DFT (r2SCAN) gives orthorhombic BaPdHfS3 (Cmcm) an electronic permittivity of 10.07, a lowest optical vibration of -76 cm⁻¹, a highest vibration at Γ, with the longitudinal shift of 326 cm⁻¹, a largest principal refractive index of 3.41 and a mean Born charge of Pd of -1.78 e.